formula	symmetry	system	method	remark	result
In$_{2}$Au	P4/nmm	-	r²SCAN+rVV10	doubtful	D(E) averaged from about 0.4 eV below to about 0.4 eV above E$_{F}$ 0.353 states/eV per atom
ordered Hf$_{0.5}$Zr$_{0.5}$N	P$\bar{3}$m1	neutral interstitial nitrogen (N$_{i}$), 32-atom cell	LAK	-	D(E) averaged from about 0.4 eV below to about 0.4 eV above E$_{F}$ 0.233 states/eV per atom
MoTaS$_{2}$Te$_{2}$	P$\bar{6}$m2	tungsten-for-molybdenum substitution (W$_{Mo}$), 1 in 4	r²SCAN	-	D(E) averaged from about 0.4 eV below to about 0.4 eV above E$_{F}$ 0.490 states/eV per atom
HfZrBr$_{5}$Cl	Cm	-	rVV10	-	D(E) averaged from about 0.4 eV below to about 0.4 eV above E$_{F}$ 0.313 states/eV per atom
D019 yttrium trialuminide	P6$_{3}$/mmc	tin-for-aluminum substitution (Sn$_{Al}$), 1 in 18	r²SCAN	-	D(E) averaged from about 0.4 eV below to about 0.4 eV above E$_{F}$ 0.273 states/eV per atom
NiCu2Al4	R3m	-	r²SCAN	-	D(E) averaged from about 0.4 eV below to about 0.4 eV above E$_{F}$ 0.417 states/eV per atom
TiMoN2	P63/mmc	V substituting for Mo, 1 in 8	r²SCAN+SOC	-	D(E) averaged from about 0.4 eV below to about 0.4 eV above E$_{F}$ 0.563 states/eV per atom
Bi$_{2}$La	Cmce	zirconium-for-lanthanum substitution (Zr$_{La}$), 1 in 8	GGA-PBEsol	-	D(E) averaged from about 0.4 eV below to about 0.4 eV above E$_{F}$ 0.414 states/eV per atom
Pd$_{3}$Pt$_{3}$GeSi$_{2}$	Amm2	cadmium-for-palladium substitution (Cd$_{Pd}$) (11-fold site), 16.7% Cd	r²SCAN	-	D(E) averaged from about 0.4 eV below to about 0.4 eV above E$_{F}$ 0.193 states/eV per atom
Zn$_{2}$Cd$_{4}$PtPd	Pmm2	-	r²SCAN+rVV10	-	D(E) averaged from about 0.4 eV below to about 0.4 eV above E$_{F}$ 0.331 states/eV per atom
AgLi	P4/mmm	-	PBE+D3(BJ)	-	D(E) averaged from about 0.4 eV below to about 0.4 eV above E$_{F}$ 0.302 states/eV per atom
ordered TiSi$_{0.5}$Ge$_{0.5}$	C2/m	neutral missing titanium atom (v$_{Ti}$), 28-atom cell	r²SCAN	-	D(E) averaged from about 0.4 eV below to about 0.4 eV above E$_{F}$ 0.606 states/eV per atom
Ga3PSb2	P3m1	neutral Ga interstitial, 24-atom cell	GGA-PBEsol	-	D(E) averaged from about 0.4 eV below to about 0.4 eV above E$_{F}$ 0.137 states/eV per atom
Pt$_{2}$Fe$_{12}$SiGe	I4/mmm	-	LDA	-	D(E) averaged from about 0.4 eV below to about 0.4 eV above E$_{F}$ 1.081 states/eV per atom; degree of spin polarisation around E$_{F}$ -13.86 %; highest spin magnetic moment among all atomic sites 2.439 Bohr magnetons
Cd5Sn	R32	-	GGA-PBEsol	-	D(E) averaged from about 0.4 eV below to about 0.4 eV above E$_{F}$ 0.374 states/eV per atom
Ti$_{2}$Zr$_{2}$C$_{3}$N	R3m	niobium-for-titanium substitution (Nb$_{Ti}$) (next to 6 C), 25% Nb	revTPSS	-	D(E) averaged from about 0.4 eV below to about 0.4 eV above E$_{F}$ 0.245 states/eV per atom
Ti3MoSi8	C2	Mg substituting for Ti (site 2 of 2), 1 in 15	GGA-PBE	-	D(E) averaged from about 0.4 eV below to about 0.4 eV above E$_{F}$ 0.398 states/eV per atom
MoNbN$_{2}$	P3m1	selenium-for-nitrogen substitution (Se$_{N}$) (site 2 of 4), 25% Se	GGA-PBEsol	-	D(E) averaged from about 0.4 eV below to about 0.4 eV above E$_{F}$ 0.507 states/eV per atom
NiTi$_{3}$Si$_{4}$	Pm	arsenic-for-silicon substitution (As$_{Si}$) (next to 2 Ni, 3 Si and 4 Ti), 6.25% As	GGA-PBE	-	D(E) averaged from about 0.4 eV below to about 0.4 eV above E$_{F}$ 0.546 states/eV per atom
Li2CuO2	C2/m	Fe substituting for Cu, 1 in 5	GGA-PBEsol	doubtful	D(E) averaged from about 0.4 eV below to about 0.4 eV above E$_{F}$ 0.455 states/eV per atom; degree of spin polarisation around E$_{F}$ -18.03 %
Hf3Zr5N8	P-6m2	-	r²SCAN	-	D(E) averaged from about 0.4 eV below to about 0.4 eV above E$_{F}$ 0.243 states/eV per atom
TaSn3Se8	P2/m	-	vdW-DF2	-	D(E) averaged from about 0.4 eV below to about 0.4 eV above E$_{F}$ 0.252 states/eV per atom
ordered Cs$_{0.75}$K$_{0.25}$	Fm$\bar{3}$m	-	WC	doubtful: the pseudopotential, basis or grid may have caused an error	D(E) averaged from about 0.4 eV below to about 0.4 eV above E$_{F}$ 0.805 states/eV per atom; ΔE$_{mix}$ vs. Im$\bar{3}$m Cs and Im$\bar{3}$m K -13.63 meV per atom
In$_{6}$Au$_{6}$Zr$_{3}$Hf	I$\bar{4}$2m	-	GGA-PBE	-	D(E) averaged from about 0.4 eV below to about 0.4 eV above E$_{F}$ 0.648 states/eV per atom; ΔE$_{mix}$ vs. P$\bar{4}$m2 Zr$_{2}$Au$_{3}$In$_{3}$ and P$\bar{4}$m2 Hf$_{2}$Au$_{3}$In$_{3}$ 5.726 meV per atom